Computed values

Formula  Symmetry  Case  Method  Cr–O distance (4th nearest O atom) [Å]  Cr–O stretching force constant for the 4th nearest O atom [eV/Å²]  Cr–O distance (5th nearest O atom) [Å]  Cr–O stretching force constant for the 5th nearest O atom [eV/Å²]  Cr–O distance (6th nearest O atom) [Å]  Cr–O stretching force constant for the 6th nearest O atom [eV/Å²]
monoclinic hafnium(IV) oxide  P2₁/c  Cr_Hf, -1 charge state with 3 unpaired e⁻  r²SCAN  2.08  1.3  2.15  -0.2  2.20  -1.3